{"formula": "ScPd", "sg": "Pm-3m, No. 221", "xc": "rMS-RPBEl", "DOS within ~0.4 eV of E_F [states/eV per atom]": 0.628}
{"formula": "Ir2Co3", "sg": "I4/mmm", "xc": "r²SCAN", "DOS within ~0.4 eV of E_F [states/eV per atom]": 1.072, "spin polarisation near the Fermi level [%]": -42.54, "max. atomic spin moment m_s [μB]": 2.064}
{"formula": "Au₂SiSb₅Se₆", "sg": "Cm, No. 8", "case": "dopants on mutually distant sites", "xc": "HSE", "DOS within ~0.4 eV of E_F [states/eV per atom]": 0.254}
{"formula": "LaPt6Ge3Si", "sg": "P-6m2", "case": "Ni substituting for Pt (11-fold site), 1 in 18", "xc": "GGA-PBEsol", "DOS within ~0.4 eV of E_F [states/eV per atom]": 0.415}
{"formula": "TaRh", "sg": "P4/nmm", "case": "neutral O interstitial, 32-atom cell", "xc": "LDA", "DOS within ~0.4 eV of E_F [states/eV per atom]": 0.809}
{"formula": "Mg2HfPd9", "sg": "P4/mmm", "case": "neutral Pd vacancy (site 2 of 4), 48-atom cell", "xc": "BEEF-vdW", "DOS within ~0.4 eV of E_F [states/eV per atom]": 0.739}
{"formula": "Mo₅RuPtAl", "sg": "Pmm2, No. 25", "xc": "SCAN+rVV10", "DOS within ~0.4 eV of E_F [states/eV per atom]": 0.567}
{"formula": "W₇Mo₅", "sg": "Cmmm, No. 65", "case": "neutral point defect V_W (site 3 of 3), 24-site supercell", "xc": "r²SCAN", "DOS within ~0.4 eV of E_F [states/eV per atom]": 0.561}
{"formula": "Ca₃AuAl₃Ge₂", "sg": "P31m, No. 157", "case": "neutral point defect Bᵢ, 27-site supercell", "xc": "r²SCAN", "DOS within ~0.4 eV of E_F [states/eV per atom]": 0.240}
{"formula": "Zr₃PdAl₃Ge₂", "sg": "P31m, No. 157", "case": "point defect Zn_Ge, 1 out of 6", "xc": "MS2", "DOS within ~0.4 eV of E_F [states/eV per atom]": 0.627}
{"formula": "ZrFe₅Ga₇", "sg": "C2, No. 5", "xc": "r2SCAN+rVV10", "DOS within ~0.4 eV of E_F [states/eV per atom]": 0.445, "spin polarisation near the Fermi level [%]": -20.44, "max. atomic spin moment m_s [μB]": 2.717}
{"formula": "TaSn₃S₄Se₄", "sg": "Pm, No. 6", "case": "point defect Te_Se (site 1 of 3), 1 out of 8", "xc": "r2SCAN+D3(BJ)", "DOS within ~0.4 eV of E_F [states/eV per atom]": 0.229}
{"formula": "Y₄GaAsS₂", "sg": "P2/m, No. 10", "case": "neutral point defect V_As, 32-site supercell", "xc": "GGA-PBEsol", "DOS within ~0.4 eV of E_F [states/eV per atom]": 0.410}
{"formula": "MoPt₂SiGe₂", "sg": "Pmc2₁, No. 26", "case": "neutral point defect Cᵢ, 24-site supercell", "xc": "HSE", "DOS within ~0.4 eV of E_F [states/eV per atom]": 0.215}
{"formula": "SrMgIn₂Al", "sg": "I-4m2, No. 119", "case": "neutral point defect Sr_In, 25-site supercell", "xc": "LDA", "DOS within ~0.4 eV of E_F [states/eV per atom]": 0.369}
{"formula": "Ba₂Au₄Ga₃Sn", "sg": "P-4m2, No. 115", "case": "neutral point defect V_Ba, 30-site supercell", "xc": "HSE", "DOS within ~0.4 eV of E_F [states/eV per atom]": 0.375}
{"formula": "Co9Se8", "sg": "I4/mmm", "case": "neutral Co vacancy (7-fold site), 34-atom cell", "xc": "WC", "DOS within ~0.4 eV of E_F [states/eV per atom]": 0.571}
{"formula": "MnFe₅GeGa", "sg": "Amm2, No. 38", "xc": "GGA-PBEsol", "DOS within ~0.4 eV of E_F [states/eV per atom]": 0.892, "spin polarisation near the Fermi level [%]": 0.49, "max. atomic spin moment m_s [μB]": 2.155, "mixing energy relative to Mn₆GeGa and Fe₆GeGa in the Amm2 structure [meV atom⁻¹]": 3.366}
{"formula": "Mg3Hf2", "sg": "R-3m", "case": "Ti substituting for Hf, 1 in 14", "xc": "GGA-PBEsol", "DOS within ~0.4 eV of E_F [states/eV per atom]": 0.669}
{"formula": "SrAg₄", "sg": "I4/mmm, No. 139", "xc": "HISS", "DOS within ~0.4 eV of E_F [states/eV per atom]": 0.296}
{"formula": "Mg3YNi8", "sg": "R3m", "case": "Ca substituting for Mg (next to 4 Mg and 12 Ni), 1 in 12", "xc": "r2SCAN+rVV10", "DOS within ~0.4 eV of E_F [states/eV per atom]": 0.870}
{"formula": "A15 wolfram", "case": "point defect La_W (12-fold site), with 12.5% lanthanum", "xc": "LAK", "DOS within ~0.4 eV of E_F [states/eV per atom]": 0.820}
{"formula": "NiZn2O4", "sg": "Imma", "xc": "LDA", "DOS within ~0.4 eV of E_F [states/eV per atom]": 0.398}
{"formula": "mitrofanovite Pt₃Te₄", "case": "point defect Li_Pt (next to 3 Pt and 3 Te), 1 out of 12", "xc": "LDA", "DOS within ~0.4 eV of E_F [states/eV per atom]": 0.386}
{"formula": "ZrMoN₂", "sg": "Pnma, No. 62", "case": "point defect B_N (next to 3 Mo and 3 Zr), 1 out of 16", "xc": "HSEsol", "DOS within ~0.4 eV of E_F [states/eV per atom]": 0.192}
{"formula": "Ni₅GaSe₈", "sg": "I-4m2, No. 119", "case": "point defect N_Se (next to 1 Ga and 3 Ni), 1 out of 16", "xc": "GGA-PBEsol", "DOS within ~0.4 eV of E_F [states/eV per atom]": 0.597}
{"formula": "Cu₃In₇", "sg": "Im-3m, No. 229", "case": "neutral point defect V_Cu, 40-site supercell", "xc": "r²SCAN", "DOS within ~0.4 eV of E_F [states/eV per atom]": 0.370}
{"formula": "ordered Ta₀.₆₂₅Nb₀.₃₇₅C", "sg": "R-3m, No. 166", "case": "point defect N_C (site 1 of 4), with 12.5% nitrogen", "xc": "BLYP", "DOS within ~0.4 eV of E_F [states/eV per atom]": 0.344}
{"formula": "Sc₂N", "sg": "R-3m, No. 166", "case": "neutral point defect V_N (site 1 of 2), 24-site supercell", "xc": "r²SCAN", "DOS within ~0.4 eV of E_F [states/eV per atom]": 0.867}
{"formula": "Sr₂PdCuAs₂", "sg": "P-6m2, No. 187", "case": "neutral point defect Cu_Pd, 24-site supercell", "xc": "WC", "DOS within ~0.4 eV of E_F [states/eV per atom]": 0.200}
{"formula": "La₂Pt₄Al₃Si", "sg": "P-4m2, No. 115", "case": "point defect Au_Pt (site 1 of 3), 1 out of 16", "xc": "r²SCAN", "DOS within ~0.4 eV of E_F [states/eV per atom]": 0.551}
{"formula": "Ti2RhPtCu2Al2", "sg": "P-4m2", "xc": "v2-sregTM", "DOS within ~0.4 eV of E_F [states/eV per atom]": 0.547}